Computed values

When 1T-VTe2 (P-3m1) is calculated with HSE06+D3(BJ), the lowest Γ-point phonon frequency excluding acoustic modes (imaginary reported as negative) is 105.9 cm-1.
We ran HSE06 on Ag$_2$Al$_3$ (P$\bar{3}$m1) and found that its lowest Γ-point phonon frequency excluding acoustic modes (imaginary reported as negative) is 67.41 cm-1.
When Cu$_3$In$_2$AlO$_6$ (C2/m) is calculated with r2SCAN, the lowest Γ-point phonon frequency excluding acoustic modes (imaginary reported as negative) is 59.11 cm-1.
We ran PBEsol on MgCu2In (P4/mmm) and found that its lowest Γ-point phonon frequency excluding acoustic modes (imaginary reported as negative) is 39.86 cm-1.
We ran HISS on Cs4RbCuO2Te (P4/mmm) and found that its lowest Γ-point phonon frequency excluding acoustic modes (imaginary reported as negative) is 31.41 cm-1.
When Li$_2$HfI$_6$ (P$\bar{3}$1m) is calculated with PET-OMAD-S+D3(BJ) (machine-learned potential), the lowest Γ-point phonon frequency excluding acoustic modes (imaginary reported as negative) is 45.55 cm-1.
We ran HSE06 on ordered Hg$_{0.25}$Mg$_{0.75}$Se$_{0.75}$Te$_{0.25}$ (P3m1) and found that its lowest Γ-point phonon frequency excluding acoustic modes (imaginary reported as negative) is 26.12 cm-1.
We ran PBEsol on Rb$_2$PdF$_5$ (P4/mmm) (+1.2% (100) biaxial strain) and found that its lowest Γ-point phonon frequency excluding acoustic modes (imaginary reported as negative) is 41.83 cm-1.
We ran Hartree-Fock+SOC on LiRhF$_4$ (Cmmm) and found that its lowest Γ-point phonon frequency excluding acoustic modes (imaginary reported as negative) is 84.60 cm-1.
When ordered Ga$_{0.4}$Al$_{0.2}$In$_{0.4}$N (R3m) is calculated with r2SCAN, the lowest Γ-point phonon frequency excluding acoustic modes (imaginary reported as negative) is 60.11 cm-1.
When CsZn2BO3Cl2 (R32) (-1% biaxial strain in the (0001) plane) is calculated with HSE06, the lowest Γ-point phonon frequency excluding acoustic modes (imaginary reported as negative) is 35.67 cm-1.
When Mg$_2$GaSn (I4/mmm) is calculated with HSE06, the lowest Γ-point phonon frequency excluding acoustic modes (imaginary reported as negative) is 89.61 cm-1.